Computed values

Within r2SCAN+rVV10 on rescaled PBEsol geometries, the [1-10]-oriented step edge on the (110) face of Cu (space group Fm-3m) (unreconstructed, one layer high, from the vicinal (7 7 -1) surface with terraces 12.5 Å wide) (remark: this method missed its lab check; not converged with the slab's thickness or the k-mesh) is found to have a step energy per repeat unit along the edge of 18 meV and a step line energy of 7.1 meV/Å.
The [0001]-oriented step edge on the (10-10) face of Co (space group P6_3/mmc) (unreconstructed, terrace ending in a close pair of planes, one layer high, from the vicinal (6-1-50) surface with terraces 13.5 Å wide, second lowest-energy edge termination in PBEsol, whose least coordinated atom is Co with 5 neighbours) was studied in DFT (PBEsol) (remark: the same calculation in r2SCAN+rVV10 missed its lab check), where its step energy per repeat unit along the edge equals 1104 meV and its step line energy equals 278.8 meV/Å.